First-principles data

With LDA, we obtain for Fe_Co (site 1 of 3) in Ir3Co4Ag [P2/m] (1/16 substitution) a density of states within about 0.4 eV of the Fermi level of 1.334 states/eV per atom, a spin polarisation near the Fermi level of -22.88 %, a net spin moment of the cell of 29.09 μB and a largest spin moment on one atom of 2.724 μB. With PBEsol, we obtain for Sr2Pd2SiGe5 [Amm2] a density of states within about 0.4 eV of the Fermi level of 0.338 states/eV per atom and an energy of mixing from SrPdSi3 and SrPdGe3 in the I4mm structure of 2.928 meV/atom. With r²SCAN, we obtain for Ba2SrMnS5O [I4mm] a density of states within about 0.4 eV of the Fermi level of 0.554 states/eV per atom, a spin polarisation near the Fermi level of 35.40 % and a largest spin moment on one atom of 2.680 μB. Calculations on Bi_Ge (next to 4 Mo and 2 Ni) in Ni2MoGe3 [Pmc21] (1/12 substitution) with HSE06 yield a density of states within about 0.4 eV of the Fermi level of 0.227 states/eV per atom. Calculations on Ru2Ni6InSi15 [Cm] with PBEsol yield a density of states within about 0.4 eV of the Fermi level of 0.266 states/eV per atom. Calculations on Ge_Sn in SrAuZn2Sn [I4mm] (Ge doping level: 11.1%) with PBEsol yield a density of states within about 0.4 eV of the Fermi level of 0.354 states/eV per atom. Calculations on ZrCo2Zn [P4/mmm] with HISS yield a density of states within about 0.4 eV of the Fermi level of 0.169 states/eV per atom. Calculations on Hf_Sc (site 2 of 2) in Sc6GeSe2S3 [C2/m] (1/18 substitution) with PBEsol yield a density of states within about 0.4 eV of the Fermi level of 0.434 states/eV per atom. With r²SCAN, we obtain for v_Sc^× in Sc2SeS [P63/mmc] (32-atom host supercell) (remark: doubtful: the average over energy may be far from the value at the Fermi level itself, and can even change the other way) a density of states within about 0.4 eV of the Fermi level of 0.407 states/eV per atom. With vdW-DF, we obtain for La2Pd4Zn3In [P-4m2] a density of states within about 0.4 eV of the Fermi level of 0.617 states/eV per atom. With r2SCAN+rVV10, we obtain for Cl substituting for B (site 1 of 3) in Ta3W3B4 [Cm] (1 in 12) a density of states within about 0.4 eV of the Fermi level of 0.362 states/eV per atom. Calculations on Sr2Ir4SnSb3 [C222] with PBEsol yield a density of states within about 0.4 eV of the Fermi level of 0.545 states/eV per atom. With r2SCAN+SOC, we obtain for Si_Ga (site 1 of 3) in Sr2Cu3Ga4Ge [P-4m2] (Si doping level: 25%) a density of states within about 0.4 eV of the Fermi level of 0.310 states/eV per atom. With r²SCAN, we obtain for a neutral In-on-Cu antisite in IrCuIn4 [P4/mmm] (24-atom cell) a density of states within about 0.4 eV of the Fermi level of 0.401 states/eV per atom. With HSE06, we obtain for Mn2Fe4CoNi5 [Pmm2] a density of states within about 0.4 eV of the Fermi level of 0.378 states/eV per atom, a spin polarisation near the Fermi level of -43.59 % and a largest spin moment on one atom of 3.753 μB. Calculations on v_C^× (next to 3 Nb and 3 Ti) in Ta2Nb2TiC5 [R3m] (40-atom host supercell) with r²SCAN yield a density of states within about 0.4 eV of the Fermi level of 0.331 states/eV per atom. Calculations on Cu_Mn^× in Cu2MnGaSe4 [I-42m] (32-atom host supercell) with PBEsol yield a density of states within about 0.4 eV of the Fermi level of 0.439 states/eV per atom, a spin polarisation near the Fermi level of 35.73 %, a net spin moment of the cell of 11.05 μB and a largest spin moment on one atom of 3.825 μB. Calculations on Cd substituting for Bi in Zr2BiAs [P63/mmc] (1 in 8) with PBEsol yield a density of states within about 0.4 eV of the Fermi level of 0.446 states/eV per atom. With PBEsol, we obtain for Ba2Mg6Si3 [P-62m] a density of states within about 0.4 eV of the Fermi level of 0.400 states/eV per atom. Calculations on Zr_Y (20-fold site) in Y3Ag2Al7 [R-3m] (Zr doping level: 8.33%) with r2SCAN+D3(BJ)+SOC yield a density of states within about 0.4 eV of the Fermi level of 0.329 states/eV per atom. With LDA, we obtain for Mg5Rh6Bi [C2/m] a density of states within about 0.4 eV of the Fermi level of 0.400 states/eV per atom. Calculations on P_S (next to 5 Cd and 1 Sn) in Cd3SnS4 [P4/mmm] (1/16 substitution) with r2SCAN-L (remark: doubtful) yield a density of states within about 0.4 eV of the Fermi level of 0.142 states/eV per atom. With HSE06, we obtain for Fe_Mo (site 3 of 4) in Hf2Mo2C3Si [P3m1] (Fe doping level: 8.33%) a density of states within about 0.4 eV of the Fermi level of 0.278 states/eV per atom. Calculations on v_Pd^× (site 4 of 5) in NbPd14Al [P4/mmm] (32-atom host supercell) with PBEsol yield a density of states within about 0.4 eV of the Fermi level of 0.957 states/eV per atom. Calculations on Nb2Pt2S6TeSe [Cm] with r2SCAN+D3(BJ) yield a density of states within about 0.4 eV of the Fermi level of 0.365 states/eV per atom, a shear modulus (Hill average) of 30.90 GPa, a Young's modulus (Hill average) of 77.06 GPa, an energy of mixing from NbPtS3Se and NbPtS3Te in the Pm structure of -6.631 meV/atom, a Poisson's ratio (Hill average) of 0.247 and a longitudinal speed of sound in a polycrystal of 3.709 km/s. Calculations on Sc5Pt4Zn [P4/mmm] with rMS-RPBEl yield a density of states within about 0.4 eV of the Fermi level of 0.568 states/eV per atom. With r2SCAN+SOC, we obtain for Pt_Cu in Cu2GeTe3 [Cm] (1/10 substitution) a density of states within about 0.4 eV of the Fermi level of 0.256 states/eV per atom. Calculations on Al_i^× in YAgAl [P31m] (54-atom host supercell) with HSE06 yield a density of states within about 0.4 eV of the Fermi level of 0.427 states/eV per atom. With HSE06, we obtain for v_C^× (site 2 of 2) in Ta5Nb3C2N2 [P3m1] (48-atom host supercell) a density of states within about 0.4 eV of the Fermi level of 0.347 states/eV per atom. With HSE06, we obtain for a neutral O interstitial in TaNi6Ga [P-6m2] (24-atom cell) a density of states within about 0.4 eV of the Fermi level of 0.303 states/eV per atom. With PBEsol, we obtain for VAgAl2 [P4/mmm] a density of states within about 0.4 eV of the Fermi level of 0.503 states/eV per atom. With r2SCAN+rVV10, we obtain for Ni6Pd2Sn3Sb [Pmm2] a density of states within about 0.4 eV of the Fermi level of 0.622 states/eV per atom.